According to HSE06 on r2SCAN geometries, an O atom (bonded to 1 Ga and 2 Zn; to 2 Ga and 2 Zn without the defect; 2.67 Å from the defect) at an O vacancy (charge +2; the missing O was bonded to 1 In, 2 Ga and 1 Zn; nearest metals In at 2.3 Å, Zn at 2.3 Å, Ga at 2.4 Å, Ga at 2.7 Å and Ga at 2.9 Å) in amorphous InGaZnO₄ (remark: such values missed their lab check; a learned potential made the glass; includes a lasting rearrangement of the glass) has a ¹⁷O quadrupolar coupling constant C_Q of -3.17 MHz.